First-principles data

Q: What does transition-state theory on optB88-vdW//r²SCAN+rVV10 (no better than guessing on published processes) give for the initial uptake of bis(ethylcyclopentadienyl)ruthenium after the inhibitor acetic acid (100 Pa; a layer with a one-molecule gap in each cell wherever it stays) on bare Ru(0001) versus amorphous HfO2 with 6.7 OH per nm² (precursor at 10 Pa) (remark: r2SCAN+rVV10 missed its lab check on sticking probabilities; first steps on ideal surfaces, not a film's selectivity; one patch of a glass that a learned potential made; this approach missed its lab check on selectivity; uptake on HfO2 is rough; uptake on Ru(0001) is rough)?
A: The log10 of the uptake rate on Ru(0001) over that on HfO2 (150 °C) is 17.0, the log10 of the uptake rate on Ru(0001) over that on HfO2 (250 °C) is 12.8 and the log10 of the uptake rate on Ru(0001) over that on HfO2 (350 °C) is 10.4.